We ran MACE-MPA-0 (machine-learned potential) on AlIn2Ga3As6 in No. 8 (+3.6% shear strain between [001] and [010]) and found that its strain energy E_s is 3.203 meV/atom and its shear stress τ is 1.112 GPa.